{"formula": "HfNbO₆Sr₂", "sg": "P4/mmm, tetragonal", "xc": "WC", "density of states within about 0.4 eV of the Fermi level [states/eV per atom]": 0.199}
{"formula": "Pt2ZnCoO4", "sg": "P2/m", "xc": "WC", "remark": "doubtful", "density of states within about 0.4 eV of the Fermi level [states/eV per atom]": 0.507}